SnSi2 (P6/mmm) was studied in PBEsol, where its N(E) within ~0.2 eV of E_F equals 0.529 states/eV per atom, its mean magnitude of the group velocity on the Fermi surface equals 11.82 10⁵ m/s and its ΔE relative to Pm equals 224.1 meV per atom.
Within OFR2, Zr3W2 (I4/mmm) is found to have a N(E) within ~0.2 eV of E_F of 1.480 states/eV per atom.